| Crystal | Space group | System | Method | Result |
|---|---|---|---|---|
| (1 0 0) Li$_{4}$OBr$_{2}$ surface | I4/mmm | d$_{slab}$ = 3.9 Å | HSE06 | calculated smallest valence-to-conduction band gap at the same k-point 5.286 eV |
| KPdH | Cmcm | - | HISS+SOC | calculated smallest valence-to-conduction band gap at the same k-point 2.166 eV |
| CdSn$_{2}$O$_{2}$Br$_{2}$ | C2/m | free-standing 2D crystal, N = 3 layers | rVV10 | calculated smallest valence-to-conduction band gap at the same k-point 1.902 eV |
| BaMgO2 | Pnma | (010) surface, 5.2 Å film | HISS | calculated smallest valence-to-conduction band gap at the same k-point 3.749 eV |
| Hf3PtS8 | P2/m | sheet, 2 layers | HSE06+D3(BJ) | calculated smallest valence-to-conduction band gap at the same k-point 2.094 eV; directionally averaged hole effective mass (harmonic mean) 0.391 m0 |
| GaBNP | C2/m | sheet, 3 layers | rVV10 | calculated smallest valence-to-conduction band gap at the same k-point 1.872 eV |
| (0 0 1) alpha-cristobalite BeF$_{2}$ surface | P4$_{1}$2$_{1}$2 | d$_{slab}$ = 8.3 Å | v2-sregTM | calculated smallest valence-to-conduction band gap at the same k-point 6.875 eV |
| (1 0 0) BiVO$_{4}$ surface | C2 | d$_{slab}$ = 6.3 Å | r2SCAN | calculated smallest valence-to-conduction band gap at the same k-point 3.609 eV |